Simulation summary

- 3R-indium(II) selenide, N at an interstitial site (Nᵢ): DFT-HSE06 nearest-neighbour N–Se distance, charge state +1 1.88 Å, nearest-neighbour N–In distance, charge state 0 2.09 Å, nearest-neighbour N–In distance, charge state -1 2.08 Å
- α-arsenic(III) selenide, N at an interstitial site (Nᵢ): DD-RSH-CAM nearest-neighbour N–Se distance, charge state -1 1.84 Å
- cadmoselite (cadmium(II) selenide), N at an interstitial site (Nᵢ): DD-RSH-CAM nearest-neighbour N–Se distance, charge state +2 1.83 Å, nearest-neighbour N–Se distance, charge state +1 1.72 Å, nearest-neighbour N–Se distance, charge state 0 1.82 Å, nearest-neighbour N–Se distance, charge state -1 1.89 Å